crystal	symmetry	method	static dielectric constant
MgAl2Se4	I-42m	PBEsol	8.3